Computed values

HISS run on H_i in amorphous InGaZnO₄ with a low mass density of 5.24 g/cm³, sample #6 (168 atoms), Fermi level at the CBM, relative to ½H₂ (remark: a learned potential made the glass; not checked against measurements; corrected for the glass's own relaxation) finished: formation energy E^f[X^q] of the lowest-energy site, q = +1 = -0.47 eV
r2SCAN run on interstitial H in amorphous In-Zn oxide (In:Zn = 1:3), 153-atom sample no. 7, Fermi level at the conduction band minimum, against ½H2 (remark: a learned potential made the glass; not checked against measurements) finished: formation energy E^f[X^q] of the lowest-energy site, q = +1 = -1.56 eV, formation energy at the most stable site in charge state -1 (hydride only at charge -1) = 1.11 eV
HISS run on interstitial H in amorphous In-Ga-Zn oxide (In:Ga:Zn = 2:2:1), 168-atom sample no. 3, Fermi level at the conduction band minimum, against ½H2 (remark: a learned potential made the glass; not checked against measurements) finished: formation energy E^f[X^q] of the lowest-energy site, q = +1 = -0.65 eV, formation energy at the most stable site in charge state -1 (hydride only at charge -1) = 0.42 eV
HSE06 run on V_O defect in amorphous In-Ga-Zn oxide, In/Ga/Zn = 3/1/2, sample #6 (168 atoms), Fermi level at the CBM, relative to ½O₂ (remark: a learned potential made the glass; not checked against measurements; corrected for the glass's own relaxation) finished: formation energy E^f[X^q] of the lowest-energy site, q = 0 = 2.38 eV
HISS run on interstitial H in amorphous In-Zn oxide (In:Zn = 2:1), 168-atom sample no. 6, Fermi level at the conduction band minimum, against ½H2 (remark: a learned potential made the glass; not checked against measurements) finished: formation energy E^f[X^q] of the lowest-energy site, q = +1 = -0.87 eV, formation energy at the most stable site in charge state -1 (hydride only at charge -1) = 0.82 eV
HSE06 (relaxed in HSE06) run on hydrogen interstitial (H_i) in amorphous In-Ga oxide with In:Ga = 1:1, sample #1 (180 atoms), Fermi level at the CBM, relative to ½H₂ (remark: a learned potential made the glass; not checked against measurements; includes a lasting rearrangement of the glass) finished: formation energy of a hydroxyl with two nearby trapped electrons at the most stable site in charge state -1 = 0.24 eV
HSE06 (relaxed in HSE06) run on an O vacancy in amorphous In2O3, mean over samples, Fermi level at the conduction band minimum, against ½O2 (remark: a learned potential made the glass; not checked against measurements) finished: formation energy E^f[X^q] of the lowest-energy site, q = +2 = 1.09 eV, formation energy E^f[X^q] of the lowest-energy site, q = 0 = 2.24 eV
HSE06 run on hydrogen interstitial (H_i) in amorphous Ga-Zn oxide with Ga:Zn = 2:1, sample #5 (168 atoms), Fermi level at the CBM, relative to ½H₂ (remark: a learned potential made the glass; not checked against measurements; includes a lasting rearrangement of the glass) finished: formation energy of a hydroxyl with two nearby trapped electrons at the most stable site in charge state -1 = -0.59 eV